First-principles data

DFT-r2SCAN gives decohesion at a (100) layer of calcium atoms substituting for copper in cubic Cu (Fm-3m) (Γ_Ca = 3.92 nm⁻² (1 per 4 primitive 2D cells), cell charge q = 0, cleaved between atomic planes spaced by 1.79 Å) an unrelaxed separation energy at an opening displacement of 0.25 Å of 0.189 J m⁻², an unrelaxed separation energy at an opening displacement of 0.45 Å of 0.499 J m⁻², an unrelaxed separation energy at an opening displacement of 0.61 Å of 0.783 J m⁻², an unrelaxed separation energy at an opening displacement of 0.65 Å of 0.854 J m⁻², an unrelaxed separation energy at an opening displacement of 0.9 Å of 1.285 J m⁻² and an unrelaxed separation energy at an opening displacement of 1.4 Å of 1.960 J m⁻².